Crystal	Case	Functional	Remark	Harmonic wavenumber of the guest with the glass held still (highest mode) [cm-1]	Harmonic wavenumber of the guest with the glass held still (2nd highest mode) [cm-1]	Harmonic wavenumber of the guest with the glass held still (3rd highest mode) [cm-1]	Harmonic wavenumber of the guest with the glass held still (4th highest mode) [cm-1]	Harmonic wavenumber of the guest with the glass held still (5th highest mode) [cm-1]
amorphous SiO2 of ordinary density, built by bond switching	one CO molecule, at one cell's bottleneck, in a ring of 7 Si and 7 O atoms, centred 2.18 Å from the nearest atom of the undisturbed glass, closest contact C to O 2.46 Å, at the transition state	r2SCAN+rVV10	the glass is a bond-switching model	2150	350	270	210	130